Calculated properties

Q: What does a dielectric-dependent hybrid+SOC give for a LaAlO$_3$/YAlO$_3$ heterostructure, (001) orientation, at the in-plane lattice constant of YAlO$_3$?
A: The valence-band offset (LaAlO$_3$ minus YAlO$_3$) is 0.398 eV, the calculated band gap of LaAlO$_3$ is 5.054 eV and the calculated band gap of YAlO$_3$ is 8.063 eV.

Task: estimate the r2SCAN result for GaAs on Ge(001) with Zn incorporated on Ge sites at the interface (1.55 × 10¹⁴ atoms per square centimeter).
Answer: impurity energy at the interface relative to the Ge interior -0.57 eV

Q: What does a dielectric-dependent hybrid+SOC give for a SrSn$_{0.25}$Ti$_{0.75}$O$_3$/CaTiO$_3$ heterostructure, (001) orientation, at the in-plane lattice constant of SrTiO$_3$ (remark: this method failed a lab check: barrier for electrons)?
A: The conduction-band offset (CaTiO$_3$ minus SrSn$_{0.25}$Ti$_{0.75}$O$_3$) is 0.108 eV.

Q: What does r2SCAN+rVV10 give for hexagonal NbAu$_2$(10$\bar{1}$1) grown on rhombohedral B(11$\bar{2}$0)?
A: The closest atomic contact across the interface is 2.12 Å and the dipole potential step across the interface is 0.50 eV.

Task: estimate the r2SCAN+rVV10 with HSE06 band edges result for a TiAl(101)/Al-terminated LiAlO$_2$(101) (γ-LiAlO2 type) stack.
Answer: electron Schottky barrier 2.62 eV

Task: estimate the r2SCAN result for the AlGaN$_2$(0001)/Y$_2$In interface.
Answer: interface energy per unit area 0.39 J m⁻²

Q: What does r2SCAN+rVV10 give for trigonal Pr$_2$O$_2$S(0001) grown on orthorhombic LaOS(110)?
A: The interface separation energy is 0.83 J m⁻², the closest atomic contact across the interface is 2.28 Å and the dipole potential step across the interface is 0.96 eV.

Q: What does r2SCAN+rVV10 give for Fd-3m LiZn(100) on Pbca PdSe2(001) (remark: this method failed a lab check: work of separation)?
A: The interface separation energy is 1.42 J m⁻².

Task: estimate the r2SCAN+rVV10 with HSE06 band edges result for rhombohedral Ba$_3$W$_2$O$_9$(01$\bar{1}$2) deposited on cubic CaS(100).
Answer: valence-band offset (Ba$_3$W$_2$O$_9$ minus CaS) -2.17 eV and conduction-band offset (Ba$_3$W$_2$O$_9$ minus CaS) -0.64 eV

Q: What does r2SCAN+rVV10 with HSE06 band edges give for a bcc V(111)/trigonal SrZn$_2$P$_2$(0001) Schottky contact (remark: this method failed a lab check: a barrier's change between two metals on one substrate)?
A: The electron Schottky barrier is 0.31 eV and the hole Schottky barrier is 1.13 eV.

Task: estimate the r2SCAN+rVV10 with HSE06 band edges result for I4/mmm Na2HgO2(001) on I4/mmm Ba2HfS4(001).
Answer: valence-band offset (Na$_2$HgO$_2$ minus Ba$_2$HfS$_4$) -0.96 eV and conduction-band offset (Na$_2$HgO$_2$ minus Ba$_2$HfS$_4$) 0.21 eV

Q: What does r2SCAN+rVV10 with HSE06 band edges give for hexagonal Ba$_4$Ta$_2$O$_9$(0001) deposited on tetragonal HfO$_2$(101)?
A: The valence-band offset (Ba$_4$Ta$_2$O$_9$ minus HfO$_2$) is -0.31 eV and the conduction-band offset (Ba$_4$Ta$_2$O$_9$ minus HfO$_2$) is -1.02 eV.